Calculated properties

1. monoclinic Li5GaS4 (P21/m, #11): r²SCAN u_rms(S) along a at 298 K 0.107 Å, rms displacement of S along the b axis at 298 K 0.112 Å, √⟨u_c²⟩ of S at 298 K 0.115 Å
2. orthorhombic TbCrO3 (terbium chromite) (Pnma, #62): r²SCAN+U u_rms(Tb) along a at 298 K 0.059 Å, rms displacement of Tb along the b axis at 298 K 0.063 Å, √⟨u_c²⟩ of Tb at 298 K 0.064 Å, u_rms(Cr) along a at 298 K 0.052 Å, rms displacement of Cr along the b axis at 298 K 0.052 Å, √⟨u_c²⟩ of Cr at 298 K 0.053 Å